WPt2Cu (space group Pmmm, #47) by PET-OMat-S (machine-learned potential) → volume 15 A^3/atom